[r2SCAN] Fe2Y2B2C (C2/m): nearest neighbours (Fe–C) = 1.78 Å, nearest neighbours (Fe–B) = 1.98 Å, nearest neighbours (Y–C) = 2.47 Å
[r2SCAN] Zn4Pt5Rh (P4/mmm): nearest neighbours (Pt–Zn) = 2.66 Å, nearest neighbours (Rh–Pt) = 2.76 Å
[r2SCAN] Nb14TaGe (P4/mmm): nearest neighbours (Nb–Nb) = 2.84 Å, nearest neighbours (Ta–Nb) = 2.85 Å, nearest neighbours (Nb–Ge) = 2.87 Å
[r2SCAN+rVV10] C23H18Ag2N12 (P1): nearest neighbours (C–H) = 1.08 Å, nearest neighbours (C–N) = 1.16 Å, nearest neighbours (C–C) = 1.38 Å, nearest neighbours (Ag–N) = 2.13 Å
[r2SCAN+rVV10] CuLaBaSe3 (Pnma): nearest neighbours (Cu–Se) = 2.43 Å, nearest neighbours (La–Se) = 3.03 Å, nearest neighbours (Ba–Se) = 3.26 Å
[r2SCAN] V4Co5 (I4/mmm): nearest neighbours (V–Co) = 2.37 Å, nearest neighbours (Co–Co) = 2.44 Å
[r2SCAN] K2IrCuH6 (P-3m1): nearest neighbours (Ir–H) = 1.69 Å, nearest neighbours (Cu–H) = 1.99 Å, nearest neighbours (K–H) = 2.86 Å
[r2SCAN] NiLa3Sr (Pm-3m): nearest neighbours (La–Ni) = 2.86 Å, nearest neighbours (Sr–La) = 4.04 Å
[r2SCAN] Rb2O2H2SeCl4 (Cmc2_1): nearest neighbours (O–H) = 0.96 Å, nearest neighbours (O–Se) = 1.62 Å, nearest neighbours (H–Cl) = 2.43 Å, nearest neighbours (Se–Cl) = 2.47 Å, nearest neighbours (Rb–O) = 3.00 Å
[r2SCAN] AgPdTiZr (P4mm): nearest neighbours (Ti–Ag) = 2.77 Å, nearest neighbours (Zr–Pd) = 2.79 Å
[r2SCAN] InPdRuZr (F-43m): nearest neighbours (Ru–In) = 2.82 Å, nearest neighbours (Zr–Pd) = 2.82 Å, nearest neighbours (Zr–Ru) = 2.82 Å
[r2SCAN+rVV10] PbBa5P2 (I4/mcm): nearest neighbours (Ba–P) = 3.11 Å, nearest neighbours (Ba–Pb) = 3.83 Å
[r2SCAN+U] SnMn3Li2O8 (Cmc2_1): nearest neighbours (Li–O) = 1.82 Å, nearest neighbours (Mn–O) = 1.89 Å, nearest neighbours (Sn–O) = 2.03 Å
[r2SCAN] Y2PtCu4Ga3 (P-4m2): nearest neighbours (Cu–Ga) = 2.36 Å, nearest neighbours (Pt–Cu) = 2.51 Å, nearest neighbours (Y–Cu) = 3.04 Å
[r2SCAN] Zn2SrSi2 (I4/mmm): nearest neighbours (Si–Si) = 2.39 Å, nearest neighbours (Zn–Si) = 2.55 Å, nearest neighbours (Sr–Si) = 3.29 Å
[r2SCAN+U] Cu3BiK2F12 (C2/m): nearest neighbours (Cu–F) = 1.89 Å, nearest neighbours (Bi–F) = 2.35 Å, nearest neighbours (K–F) = 2.63 Å